{"formula": "rhombohedral TiHfCN", "sg": "R3m", "xc": "MACE-MPA-0 (machine-learned potential)", "V/N [Å³ per atom]": 11}
{"formula": "rhombohedral Ag2Cu3Cl4Br", "sg": "R3m", "xc": "DFT-PBE", "V/N [Å³ per atom]": 23}